Computed values

r2SCAN+rVV10 run on slab model of the antipolar orthorhombic Pbca HfO2 (010) surface (free-standing, 6 cation layers), Miller indices referred to a 10.0 × 5.2 × 5.0 Å cell, 2 HF adsorbed per 50 Å² surface cell on each side (remark: not checked against measurements) finished: effective coordination number in cation layer 1 (counted from the surface, mean of both faces) = 6.2, effective coordination number in cation layer 2 (counted from the surface, mean of both faces) = 6.9, effective coordination number in cation layer 3 (counted from the surface, mean of both faces) = 6.9